Ce2Zr2O7 pyrochlore: calculated and measured properties

Density: calculated: r²SCAN+U 6.14 g/cm³; r2SCAN 6.15 g/cm³ | expt.: 6.18 g/cm³ (pyrochlore)